DFT results

r2SCAN ΔSCF gives Be on Ga's site next to Te on As's site in zinc-blende GaAs (space group F-43m) (charge 0, atom: Be with 3 As at 2.26 Å and 1 Te at 2.51 Å, part of the defect) (remark: such values missed their lab check, which had only other elements; one k-point can split like atoms by about 0.3 eV; functionals differ on Be's initial-state shifts) an initial-state component of the Be 1s XPS chemical shift, referenced to beryllium substituting for gallium in the -1 charge state of 0.40 eV and a core-hole screening contribution to the Be 1s binding-energy shift with respect to substitutional Be_Ga with charge -1 of 0.05 eV.
r2SCAN ΔSCF predicts that the H interstitial paired with a Be dopant on an In site (H_i–Be_In) in zinc-blende InP (space group #216) (charge 0, atom: Be with 3 P at 2.15 Å, part of the defect) (remark: such values missed their lab check, which had only other elements; one k-point can split like atoms by about 0.3 eV; functionals differ on Be's initial-state shifts) has an initial-state component of the Be 1s XPS chemical shift, referenced to beryllium substituting for indium in the -1 charge state of 0.47 eV and a core-hole screening contribution to the Be 1s binding-energy shift with respect to substitutional Be_In with charge -1 of 0.18 eV.
r2SCAN ΔSCF predicts that Al on Ga's site next to Be on Ga's site in wurtzite GaN (space group P63mc) (charge -1, atom: Be with 4 N at 1.82 to 1.85 Å, part of the defect) (remark: such values missed their lab check, which had only other elements; functionals differ on Be's initial-state shifts) has an initial-state component of the Be 1s XPS chemical shift, referenced to beryllium substituting for gallium in the -1 charge state of 0.07 eV and a core-hole screening contribution to the Be 1s binding-energy shift with respect to substitutional Be_Ga with charge -1 of 0.00 eV.
r2SCAN ΔSCF predicts that the H interstitial paired with a F dopant on an O site (H_i–F_O) in wurtzite BeO (charge -2, atom: Be with 1 H at 1.40 Å, 3 O at 1.71 to 1.93 Å, 1 F at 1.75 Å and 2 Be at 2.07 to 2.20 Å, 1.4 Å from the defect) (remark: such values missed their lab check, which had only other elements; functionals differ on Be's initial-state shifts) has an initial-state contribution to the Be 1s core-level shift relative to the perfect crystal of -1.15 eV and a final-state contribution to the Be 1s core-level shift relative to the perfect crystal of -0.91 eV.